Simulation summary

Crystal & Space group & Functional & Remark & Highest phonon wavenumber at q = 0 (without LO–TO splitting) [cm^-1] \\
\hline
K₂NaSbO₄ & I4̄ & PBEsol & without LO-TO splitting & 710 \\